- triclinic BaWC₂ (P1): r2SCAN+rVV10 (remark: the magnetic order is undecided) maximum local magnetic moment 0.06 Bohr magnetons, saturation magnetization 0.01 T, unsigned degree of spin polarisation at E_F 5 %
- hexagonal LiCa₂Mn₂P₃ (P6₃/mmc): r²SCAN maximum local magnetic moment 3.90 Bohr magnetons, saturation magnetization 0.00 T, magnetic energy difference ΔE = E_other − E_FM (lowest-energy other order) -356 meV per magnetic atom